the Ru3Ga(0001) surface in P6_3/mmc, No. 194 (10.8 Å film) was studied in MACE-MPA-0 (machine-learned potential), where its surface energy per unit area equals 1.99 J m⁻². The (010) surface of Li3Al2GaO6 in C2/m (8.5 Å film) was studied in DFT-PBEsol, where its surface energy per unit area equals 2.07 J m⁻². The (100) surface of TiNbO4 in I-4m2 (7.8 Å film) was studied in DFT-PBEsol (remark: doubtful: it includes the strain energy of another functional's geometry), where its surface energy per unit area equals 0.67 J m⁻². Within DFT-PBEsol, the Nb2Mo3(110) surface in I4/mmm, No. 139 (6.7 Å film) is found to have a surface energy per unit area of 2.99 J m⁻². Within DFT-PBE, the HfTaSi(010) surface in Ima2, No. 46 (12.6 Å film) (remark: doubtful: it includes the strain energy of another functional's geometry) is found to have a surface energy per unit area of 3.04 J m⁻². Within DFT-PBE, the (100) surface of HfO2 in P42/nmc (10.8 Å film) is found to have a surface energy per unit area of 0.95 J m⁻². Within PET-OMat-S (machine-learned potential), the BiSb3SeTe5(010) surface in Cm, No. 8 (4.3 Å film) is found to have a surface energy per unit area of 0.14 J m⁻². Within PBE+D3(BJ), the LiCd(111) surface in Fd-3m, No. 227 (11.2 Å film) (remark: doubtful: it includes the strain energy of another functional's geometry) is found to have a surface energy per unit area of 0.98 J m⁻². Within DFT-PBE, the ordered Ga0.5Al0.5N(010) surface in Pmc2_1, No. 26 (16.5 Å film) is found to have a surface energy per unit area of 1.63 J m⁻². the hexagonal WO3(11-20) surface in P6/mmm, No. 191 (4.9 Å film) was studied in DFT-PBEsol, where its surface energy per unit area equals 1.99 J m⁻². Within MACE-MPA-0 (machine-learned potential), the Ga2AlNAs2(010) surface in Imm2, No. 44 (5.7 Å film) is found to have a surface energy per unit area of 0.54 J m⁻². Within DFT-PBEsol, the Co2Cu3(001) surface in Immm, No. 71 (18.9 Å film) is found to have a surface energy per unit area of 3.25 J m⁻². The (11-20) surface of Ag3Al4 in R3m (7.3 Å film) was studied in EAM (force field), where its surface energy per unit area equals 1.09 J m⁻². the FePd(10-10) surface in P6_3/mmc, No. 194 (6.9 Å film) was studied in MEAM (force field), where its surface energy per unit area equals 1.83 J m⁻². the InGa2Al2As5(010) surface in Cm, No. 8 (8.2 Å film) was studied in DFT-PBE, where its surface energy per unit area equals 0.58 J m⁻². Within DFT (LDA), the WNb(100) surface in Cmmm, No. 65 (11.2 Å film) is found to have a surface energy per unit area of 3.77 J m⁻². the ordered Mg0.5Cd0.5S(11-20) surface in P3m1, No. 156 (4.1 Å film) was studied in PET-OMat-S (machine-learned potential), where its surface energy per unit area equals 0.36 J m⁻². the PdPb4(110) surface in Ccce, No. 68 (5.9 Å film) was studied in DFT-PBEsol, where its surface energy per unit area equals 0.36 J m⁻². the rhombohedral NaNbO3(11-20) surface in R3c, No. 161 (8.2 Å film) was studied in SevenNet-0 (machine-learned potential), where its surface energy per unit area equals 0.82 J m⁻². the NaAlGe(100) surface in P4/nmm, No. 129 (10.4 Å film) was studied in DFT-PBE (remark: doubtful: it includes the strain energy of another functional's geometry), where its surface energy per unit area equals 0.55 J m⁻². the SnF2(111) surface in Fm-3m, No. 225 (13.4 Å film) was studied in SevenNet-l3i5 (machine-learned potential), where its surface energy per unit area equals -0.03 J m⁻². the TiVGe4(110) surface in F222, No. 22 (8.5 Å film) was studied in DFT (r2SCAN), where its surface energy per unit area equals 1.49 J m⁻². Within PET-OMAD-S (machine-learned potential), the K3AuGe4(100) surface in Pmmn, No. 59 (9.9 Å film) is found to have a surface energy per unit area of 0.31 J m⁻². the bcc In(001) surface (11.5 Å film) was studied in PET-MAD-S 1.6 (machine-learned potential), where its surface energy per unit area equals 0.47 J m⁻². As measured, In (I4/mmm) has a mean surface energy of 0.6 J/m². Within DFT-PBEsol, the BAlN2(100) surface in Pmn2_1, No. 31 (12.7 Å film) is found to have a surface energy per unit area of 0.89 J m⁻². the alpha-cristobalite-like CO2(100) surface (8.2 Å film) was studied in MACE-MPA-0 (machine-learned potential), where its surface energy per unit area equals -0.61 J m⁻². the ordered Ta0.5Nb0.5C(11-20) surface in R-3m, No. 166 (7.9 Å film) was studied in PET-MAD-S 1.6 (machine-learned potential), where its surface energy per unit area equals 3.50 J m⁻². Within rigid-ion Morse (force field), the pseudobrookite-type MgTi2O5(001) surface (10.0 Å film) is found to have a surface energy per unit area of 1.41 J m⁻². Within PW91, the (110) surface of vacancy-ordered double perovskite Cs2PbCl6 in Fm-3m (15.3 Å film) (remark: doubtful: it includes the strain energy of another functional's geometry) is found to have a surface energy per unit area of 0.07 J m⁻². the Zr2Si(101) surface in I4/mcm, No. 140 (10.3 Å film) was studied in DFT (LDA) (remark: doubtful: it includes the strain energy of another functional's geometry), where its surface energy per unit area equals 2.26 J m⁻². the AuZnGa(10-10) surface in P-62m, No. 189 (6.3 Å film) was studied in SevenNet-0 (machine-learned potential), where its surface energy per unit area equals 0.61 J m⁻². Within MACE-MPA-0 (machine-learned potential), the (100) surface of Sr2HfTiO6 in I4/m (11.3 Å film) is found to have a surface energy per unit area of 1.02 J m⁻².